1. InGaN2 [P3m1], +1.2% axial strain in the [1-100] direction: DFT-PBE mean atomic volume 14.0 Å³ per atom
2. MgZnO2 [Cm], Cm-ordered, unlike-pair fraction 50%: WC relative energy vs. the Cm ordering with 56% heteroatomic pairs 0.608 meV/atom
3. Zr2NiSi4 [Cmcm]: DFT-PBE magnetization M 0.00 μ_B/atom
4. ScAlN2 [P4/mmm], +1.6% biaxial strain in the (110) plane, other dimensions held: DFT-PBE (remark: without LO-TO splitting) highest optical phonon frequency at Γ 580 cm⁻¹
5. Co2GeSi [P4/mmm], at 8 GPa: DFT-PBE mean atomic volume 11.2 Å³ per atom
6. PbBi2HfO6 [R3]: PW91 hole effective mass (harmonic mean over directions) 0.872 m₀
7. InScGaAlO6 [R3], +0.75% axial strain in the [0001] direction: DFT-PBEsol (remark: doubtful) hole effective mass (harmonic mean over directions) 3.760 m₀
8. galena (lead sulfide), +0.8% axial strain in the [001] direction: DFT-PBE computed min. direct gap 0.320 eV; vs lab value: unstrained PbS (rocksalt, Fm-3m): smallest direct gap 0.41 eV (300 K, direct)